DFT results

DFT-PBEsol run on Ti3BC3 in P4/mmm (remark: without LO-TO splitting) finished: highest-frequency Γ mode without LO–TO splitting = 1335 cm⁻¹
DFT-PBEsol run on CsNaPdH₂ in I4mm, no. 107, -1.5% biaxial strain in the (001) plane finished: atomic volume = 21.1 Å³ per atom